SrPt₂Bi₂ [P4/nmm, #129]
functional: r2SCAN+rVV10
Drude plasma energy ħΩ_p: 3.93 eV
rms electron group velocity at E_F: 5.35 ×10⁵ m/s
ρ_0 × λ: 19.3 ×10⁻¹⁶ Ω m²
lowest plasma frequency ω_p: 2.26 eV
largest intraband plasma frequency: 4.53 eV
ρλ product along the best axis: 14.7 ×10⁻¹⁶ Ω m²

ScAg₂Ga₂ [R3̄m, #166]
functional: r2SCAN meta-GGA
spectral position of the reflectivity minimum: 420 nm
R_min at the reflectivity dip: 48 %

Rh₃ZnIn₂ [P4/mmm, #123]
functional: r2SCAN meta-GGA
Rh 4d PDOS at E_F (states/eV/Rh atom): 0.35
Zn 3d PDOS at E_F (states/eV/Zn atom): 0.010
In 5s PDOS at E_F (states/eV/In atom): 0.012
In 5p PDOS at E_F (states/eV/In atom): 0.097

C8H16Br4S4Sn [Cmcm]
functional: HSE06 hybrid DFT
computed minimum direct band gap: 2.39 eV
computed E_g^SOC: 2.38 eV
computed direct band gap with SOC: 2.39 eV